Formula; Symmetry; Case; Functional; Remark; Result
amorphous In-Ga-Zn-O (In:Ga:Zn = 1:4:1); -; "O atom (bonded to 2 Ga and 1 Zn; 3.19 Å from the defect) at an O vacancy (charge 0; the missing O was bonded to 3 Ga; nearest metals Ga at 1.4 Å, Ga at 1.7 Å, Ga at 2.4 Å, Ga at 3.5 Å and In at 3.6 Å)"; HSE06 on r2SCAN geometries; "such values missed their lab check; a learned potential made the glass"; quadrupole coupling C_Q of ¹⁷O -5.21 MHz
elementary step Al(CH3)F2* + * → AlF2* + CH3* on Pt(111); -; -; harmonic transition-state theory on RPBE//rev-vdW-DF2; a bond is so stretched that an adsorbate may be little more than its pieces; "log10 of the forward rate constant in s⁻¹ (200 °C) 12.3; log10 of the forward rate constant in s⁻¹ (300 °C) 12.4; log10 of the forward rate constant in s⁻¹ (400 °C) 12.4"
amorphous In2O3; -; "O atom (bonded to 4 In; 3.48 Å from the defect) at interstitial H (charge +1; as a hydroxyl; nearest metals In at 2.6 Å, In at 2.6 Å, In at 2.6 Å, In at 2.7 Å and In at 2.8 Å)"; r2SCAN meta-GGA; "such values missed their lab check; a learned potential made the glass"; "quadrupole coupling C_Q of ¹⁷O 3.18 MHz; field-gradient asymmetry η 0.59"
the reaction MoBr4(g) + 4 SiH2I2(g) → MoSi2(s) + 2 SiBr2(g) + 8 HI(g); -; -; CCSD(T) with measured sublimation enthalpies and rev-vdW-DF2's formation energy of the solid; -; reaction enthalpy at 298 K 2.96 eV
aqueous Si-O scission with HF2⁻ as the etching species (Si(OSiH3)(OH)2-OSiH3 cluster for SiO2); -; 6 added explicit waters, c(etchant) = 1 mol/L, along the associative path; ωB97M-V/SMD//B3LYP-D4; this method missed its lab check; "Gibbs energy of the reactant complex relative to the separated reactants (25 °C) 23.9 kJ/mol; Gibbs energy of the first transition state relative to the separated reactants (Si-F forms, 25 °C) 43.6 kJ/mol; Gibbs energy of the first intermediate relative to the separated reactants (adduct, 25 °C) 36.0 kJ/mol; Gibbs energy of the second intermediate relative to the separated reactants (adduct, 25 °C) 36.6 kJ/mol; Gibbs energy of the third transition state relative to the separated reactants (Si-O breaks, 25 °C) 37.0 kJ/mol; Gibbs energy of the product complex relative to the separated reactants (25 °C) 23.5 kJ/mol"
hydroxylated monoclinic HfO2 (-111) facet with 2.3 terminal OH and 2.3 μ-OH groups per nm²; -; "F atom (bonded to Ta, and to Hf of the surface; F-Ta 2.19 Å, F-surface Hf 2.10 Å) of intact adsorbed TaF5, at a coverage of 0.76/nm²"; r2SCAN on r2SCAN+rVV10 geometries; "partly dissociated, with a bond stretched by over 18%; a bond of the surface opens"; "Bader charge of F (ground state) -0.75 e; Bader charge of F (with the core hole, counting its charge) -0.02 e; adsorbate's gain of Bader electrons with the core hole (which overstates the charge transfer) 0.24"
monoclinic (P21/c) Hf0.5Zr0.5O2 with Sc on 3.12% of the cation sites and F on 1.56% of the anion sites; -; stress-free, one quasi-random Zr16Hf15ScO63F cell; r2SCAN+rVV10; -; "mean static permittivity (at fixed strain) 18.3; lowest principal static permittivity (at fixed strain) 15.1; middle principal static permittivity (at fixed strain) 19.2; highest principal static permittivity (at fixed strain) 20.7"
amorphous Ga-Zn oxide (Ga:Zn = 1:1); -; "Zn atom (neighbours O at 1.87, 1.93, 1.97 and 2.10 Å; nearest metal Zn at 2.85 Å; 2.47 Å from the defect) at an O vacancy (charge +2; the missing O was bonded to 2 Ga and 2 Zn; nearest metals Ga at 2.2 Å, Zn at 2.4 Å, Zn at 2.5 Å, Ga at 2.6 Å and Ga at 3.2 Å)"; HSE06 ΔSCF on r2SCAN geometries; "not checked against measurements; a learned potential made the glass; without the cell's charged background, about 0.2 eV higher per unit of positive charge"; core-level Zn 2p binding-energy shift (relative to its element's mean in the defect-free film) 0.00 eV
single Sc atom on freestanding 1T-HfSe2 monolayer with two Se vacancies at nearest sites on opposite faces; -; where the adatom comes to rest; r2SCAN+rVV10; the spin state depends on the k-mesh; "Hirshfeld moment of Sc 0.56 μB; net spin moment 1 μB"
MoO2Br2* → MoO2Br* + Br* on Mo(110) already carrying 14.3 × 10¹⁴ Al adatoms/cm²; -; supercell area of 1.12 nm²; r2SCAN+rVV10//rev-vdW-DF2; the same calculation in rev-vdW-DF2 missed its lab check on clean surfaces' barriers; "energy of the transition state relative to the gas-phase reactant -4.22 eV; energy of the transition state less that on the clean surface, both relative to the gas 1.52 eV"
CuAu-type InGaAs2; -; Ru on the Ga site, total magnetization (μB): 0 for q = +1, 1 for q = 0; HISS; such values missed their lab check; "relaxation energy (charge +1, from the geometry of charge 0) 0.24 eV; Huang Rhys factor (charge +1, from the geometry of charge 0) 18; effective phonon energy (charge +1, along the +1/0 configuration coordinate) 13 meV; relaxation energy (charge 0, from the geometry of charge +1) 0.23 eV; Huang Rhys factor (charge 0, from the geometry of charge +1) 17; effective phonon energy (charge 0, along the +1/0 configuration coordinate) 13 meV"
Si0.5Ge0.5(100)-(2×1):H (one H per dimer atom); -; etch step (*Ge)2(*SiH)Ge• + COF2(g) → (*Ge)2(*SiH)GeF + COF(g) (the dangling bond taking F from COF2), cell area 1.22 nm²; transition-state theory on HSE06-D3(BJ)//r2SCAN+rVV10; "this method missed its lab check on barriers; one random arrangement of the alloy; semilocal DFT tends to lower or remove radicals' barriers"; "log10 of the rate of crossing the barrier in s⁻¹ (from the gas at 1 Torr, per free site, 25 °C) -18.5; log10 of the rate of crossing the barrier in s⁻¹ (from the gas at 1 Torr, per free site, 250 °C) -9.4; log10 of the rate of crossing the barrier in s⁻¹ (from the gas at 1 Torr, per free site, 600 °C) -4.3; log10 of the rate constant of crossing the barrier in s⁻¹ (from the adsorbed state, 25 °C) -11.2; log10 of the rate constant of crossing the barrier in s⁻¹ (from the adsorbed state, 250 °C) -1.0"
polar Pca2₁ phase of ZrO2 with 3.12 cat.% Sr and 6.25 cat.% Nb; -; fully relaxed at zero stress, one Zr29Nb2SrO64 special quasirandom structure, uniform switching path that exchanges the polar and spacer layers; HSE06 on r2SCAN+rVV10 geometries; -; calculated band gap (at the transition state) 4.82 eV
single interstitial Sn atom in a-Zr2Al2O7; -; q = +2, E_F = E_g/2 above the VBM, average of the lowest-energy sites of all cells; HSE06 on r2SCAN geometries; "not checked against measurements; a learned potential made the glass"; solution energy (against a free Sn atom) -2.20 eV
single Nb atom on free-standing monolayer 1H-WSe2 with one Se of the top layer substituted by O; -; -; rev-vdW-DF2 on r2SCAN+rVV10 geometries; "the same calculation in r2SCAN+rVV10 missed its lab check; at its deepest site the atom has taken the place of one W, which it pushed off; a lower state that displaces an atom of the sheet isn't counted"; "binding energy (at its deepest site, against the free atom, positive if bound) 3.53 eV; energy relative to an adatom on the pristine sheet (at its deepest site) -1.55 eV"
wurtzite GaN; -; complex of B on the Ga site and F on the N site, charge +1, spin 1/2, about C1 symmetry, nucleus: Ga with 3 N at 1.91 to 1.92 Å and 1 F at 1.97 Å, 3.33 Å from the atom with the most spin; r2SCAN on HSE06 geometries; "this charge is never the stable one; the isotropic part lacks core polarization; in a test radical the isotropic part was over 25% off the all-electron value"; "isotropic ⁶⁹Ga hyperfine coupling a 101 MHz; axial ⁶⁹Ga hyperfine coupling b (A∥ = a + 2b) 8.48 MHz"
bare InAs (110) substrate; -; "N atom (in C2H6N; bonded to 2 C, and to In of the surface) of the adsorbed product of the step SiMe3(NMe2) → SiMe3* + NMe2*, at a coverage of 0.64/nm²"; PBEsol ΔSCF on r2SCAN+rVV10 geometries; "its lab check passed, but had no case like this; the product may have lower forms"; core-level N 1s binding energy (from the vacuum level of the adsorbate-free surface, calibrated to one measured line) 401.76 eV
HF-covered tetragonal SrTiO3(001), SrO-terminated, at 7.4 HF per nm², starting from the bare surface; -; 1.21 nm² supercell; r2SCAN+rVV10; "a rebuilt layer, which a real surface needn't reach; from a provisional projection"; "mean H-O ICOHP (added H bonded to 1 O) -9.26 eV; mean H-O bond order ICOBI (added H bonded to 1 O) 0.73"
amorphous In-Ga-Zn-O (In:Ga:Zn = 5:1:3); -; "O atom (bonded to 3 In and 1 Zn; 2.50 Å from the defect) at interstitial H (charge +1; as a hydroxyl; nearest metals In at 2.6 Å, In at 2.6 Å, In at 2.7 Å, In at 2.7 Å and In at 2.8 Å)"; r2SCAN meta-GGA; "such values missed their lab check; a learned potential made the glass"; "quadrupole coupling C_Q of ¹⁷O -1.91 MHz; field-gradient asymmetry η 0.30"
interstitial Ge in 42% H a-SiC:H; -; q = +2, E_F = E_g/2 above the VBM, average of the lowest-energy sites of all cells; r2SCAN meta-GGA; "not checked against measurements; the glass is a bond-switching model; charge or spin leaves the guest in some cells"; "solution energy (against bulk Ge) 4.22 eV; solution energy (against a free Ge atom) 0.34 eV"
β-Si3N4(0001) with 6.0 F per nm² and 6.0 NH per nm²; -; recoil ejection of SiF from the surface, kick 50° from the outward normal at a random open azimuth to the group SiF as a whole, which has 3 Si-N bonds to the surface and whose Si lies 1.28 Å below the highest atom, 1.50 nm² cell at 0 K, one trajectory after a recoil of 27.73 eV; r2SCAN molecular dynamics; -; magnetic moment within the SiF's atomic spheres (at 89.52 fs) 0.29 μB
uncoated NiAl(110) substrate; -; ordered monolayer of the sulfonic acid C12H26O3S (R-SO3H → RSO3* + ½ H2, R = dodecyl); rev-vdW-DF2; this kind of calculation missed its lab check; packing density with the lowest energy per molecule (out of 3.46 and 4.33) 4.33 molecules/nm²
clean C54-TiSi2(001); -; "C atom (in C6H18N3Ti; bonded to 3 H and N; 5.1 Å above the adsorbate-free surface's top heavy atom; one of 5 alike) of reacted TiCp(NMe2)3 (split into C6H18N3Ti (on Si and Ti) and C5H5 (on Ti)), at a coverage of 0.64/nm²"; r2SCAN ΔSCF on r2SCAN+rVV10 geometries; "not checked against measurements; the thin slab distorts; the surface is metastable, as it has a lower form; other products may be lower; the hole is probably overscreened in this small cell; a charge-transfer final state, so the main line may lie higher"; "core-level C 1s binding-energy shift (relative to C bonded to 3 H and N in gaseous TiCp(NMe2)3, after adding the adsorbate-free surface's work function) -0.91 eV; final-state (screening) part of the C 1s shift (relative to C bonded to 3 H and N in gaseous TiCp(NMe2)3, after adding the adsorbate-free surface's work function) -1.58 eV"
orthorhombic RhSi; No. 62; migration of the S interstitial, via a kick-out step in which S replaces a lattice Si atom; r2SCAN+rVV10 on rescaled r2SCAN geometries; not checked against measurements; "migration barrier for diffusion in three dimensions (without zero-point energy) 1.46 eV; migration barrier for diffusion in three dimensions (with zero-point energy from r2SCAN) 1.42 eV"